formula, space group, theory, result
Li3AuS2, "Ibam, no. 72", r2SCAN meta-GGA, bulk modulus B0 42 GPa
KLiV2O6, C2/c, r2SCAN meta-GGA, electron self-trapping energy 0.80 eV; electron polaron level below the CBM 1.83 eV
ZrNi4Sn, "F-43m, no. 216", r2SCAN meta-GGA, total magnetic moment per atom 0.11 μ_B/atom
RbVWBr6, "P3m1, no. 156", r2SCAN+U+rVV10, theoretical minimum direct band gap 3.14 eV